Al$_{3}$CoNi$_{2}$PtRu in R3m, rhombohedral, 1:1 superlattice by MACE-MPA-0 (machine-learned potential) → C$_{44}$ 40.33 GPa, highest phonon frequency at q = 0 for the cell used in the calculation 309.4 cm^-1, Poisson's ratio (Voigt–Reuss–Hill average) 0.393, longitudinal sound speed in the polycrystalline material 5.197 km s⁻¹, S-wave velocity of the polycrystalline material 2.183 km s⁻¹, Debye temperature (elastic) 313.6 K
ordered Cs$_{0.5}$K$_{0.5}$BaSb in P$\bar{3}$m1, trigonal, 1:1 superlattice by r2SCAN → Debye temperature (elastic) 167.6 K
CrFeIr$_{6}$ in P4/mmm, tetragonal, 1:1 superlattice by r2SCAN+SOC → average DOS within approximately ±0.4 eV of the Fermi level 0.774 states/eV per atom, highest spin moment of any atom 3.168 μ_B, magnitude of the largest atomic orbital magnetic moment 0.078 μ_B
PdPtTe$_{2}$ in P$\bar{3}$m1, trigonal, 1:1 superlattice by SevenNet-l3i5 (machine-learned potential) → VRH shear modulus G 11.48 GPa, Hill-averaged Young's modulus 33.17 GPa, highest phonon frequency at q = 0 for the cell used in the calculation 124.5 cm^-1, Poisson's ratio (Voigt–Reuss–Hill average) 0.445, longitudinal sound speed in the polycrystalline material 3.345 km s⁻¹, S-wave velocity of the polycrystalline material 1.053 km s⁻¹
ordered AlSb$_{0.5}$As$_{0.5}$ in Cmmm, orthorhombic, 1:1 superlattice by PBEsol → orientationally averaged effective hole mass (harmonic average) 0.348 m₀, VRH shear modulus G 20.54 GPa, Hill-averaged Young's modulus 54.94 GPa, highest phonon frequency at q = 0 for the cell used in the calculation 360.7 cm^-1, 50th-percentile optical transition energy 3.795 eV, Poisson's ratio (Voigt–Reuss–Hill average) 0.337
Mn$_{3}$RhTi$_{2}$Zr$_{2}$ in P4mm, tetragonal, 2:2 superlattice by r2SCAN (remark: doubtful) → average DOS within approximately ±0.4 eV of the Fermi level 0.873 states/eV per atom, spin polarization near E$_{F}$ -33.55 %, highest spin moment of any atom 3.530 μ_B
CuAl2Ru2 in P2/c, 2 + 2 superlattice by PBEsol → average DOS within approximately ±0.4 eV of the Fermi level 0.659 states/eV per atom
BaMgBiH in P4/nmm by HSE06 → cell volume per atom 26.5 Å3/atom
CoMn$_{2}$Pd in R$\bar{3}$m, rhombohedral by HSE06 (remark: doubtful) → heat of formation -0.25 eV atom⁻¹
Mn2FeIr2CoAlGa in Pmm2, 1 + 1 superlattice by LDA (remark: doubtful: it includes the strain energy of another functional's geometry) → heat of formation -0.20 eV atom⁻¹
Zr2Rh in I4/mmm by MACE-MPA-0 (machine-learned potential) → heat of formation -0.58 eV atom⁻¹
RhAuCd2In2 in P4/mmm, 4 + 4 superlattice by HSE06 → calculated energy gap 0.00 eV
ordered Sc$_{0.5}$In$_{0.25}$Al$_{0.25}$N in Pm, monoclinic by HSE06 → onset energy of strong light absorption (abs. coeff. 10/μm) 4.346 eV, R at 589 nm 17.49 %, index of refraction at 589 nm 2.437, extinction coefficient at 589 nm 0.000, index of refraction at 193 nm 3.055, extinction coefficient at 193 nm 1.725
BaGa$_{3}$Si in I4mm, tetragonal by PET-MAD-S 1.6 (machine-learned potential) → C$_{44}$ 42.83 GPa, Poisson's ratio (Voigt–Reuss–Hill average) 0.281
W4B3C3 in C2/m, 2 + 2 superlattice by HSE06 → calculated energy gap 0.00 eV
ordered Zr$_{0.5}$Ti$_{0.5}$Te in P$\bar{6}$m2, hexagonal, 3:3 superlattice by PBEsol → cell volume per atom 21.9 Å3/atom
AsInK in C2/m, monoclinic by r2SCAN → calculated energy gap 0.64 eV
AgCs$_{2}$F$_{5}$ in P4/mmm, tetragonal by PBEsol → cell volume per atom 21.8 Å3/atom
CoIrSi in P4/nmm, tetragonal by PBEsol → heat of formation -0.46 eV atom⁻¹
Au4CuIn in Cmmm by LDA → average DOS within approximately ±0.4 eV of the Fermi level 0.294 states/eV per atom
delta′-NbN in P63/mmc by r2SCAN+rVV10 → average DOS within approximately ±0.4 eV of the Fermi level 0.193 states/eV per atom
ordered Cd$_{0.5}$Hg$_{0.5}$S in R$\bar{3}$m, rhombohedral by PBEsol → cell volume per atom 20.0 Å3/atom
VZnAlGa in Pmm2, 4 + 4 superlattice by r2SCAN → D$_{calc}$ 6.226 g/cm^3, average nearest-neighbor distance 2.583 Å, cell parameter a 3.651 Å, b-axis length 3.656 Å, length of lattice vector c 17.03 Å, average distance from Ga to its 12 nearest neighbors 2.741 Å
U2BiSbTe2 in P21/m, 2 + 2 superlattice by PBEsol → average distance from Sb to its 8 nearest neighbors 3.138 Å, average distance from Bi to its 8 nearest neighbors 3.183 Å